Computed values

1. CuGaTe4Cl4 (P21/c): HSE06 calculated smallest direct band-gap energy Eg,dir 1.78 eV, calculated energy gap including spin-orbit interaction 1.39 eV, calculated minimum vertical band gap in the presence of SOC 1.64 eV
2. InTlLi₂Cl₆ (R3̄): r2SCAN+rVV10 calculated smallest direct band-gap energy Eg,dir 3.99 eV, calculated energy gap including spin-orbit interaction 3.84 eV
3. ThTl₂Te₃ (C2/m): HSE06 calculated smallest direct band-gap energy Eg,dir 2.19 eV, calculated energy gap including spin-orbit interaction 1.60 eV, calculated minimum vertical band gap in the presence of SOC 2.04 eV
4. SrRuO3 (P63mc): HSE06 calculated smallest direct band-gap energy Eg,dir 1.63 eV
5. Pb₂KRb₂F₇ (C2/m): HSE06 calculated smallest direct band-gap energy Eg,dir 5.69 eV, calculated energy gap including spin-orbit interaction 4.66 eV, calculated minimum vertical band gap in the presence of SOC 4.78 eV
6. Rb2NaPbF6 (I4/m): HSE06 calculated smallest direct band-gap energy Eg,dir 1.54 eV, calculated energy gap including spin-orbit interaction 1.28 eV
7. Ti₂LiNaO₄ (P1): HSE06 calculated smallest direct band-gap energy Eg,dir 1.77 eV
8. CrAg₂S₂F (P3̄m1): HSE06 calculated smallest direct band-gap energy Eg,dir 1.58 eV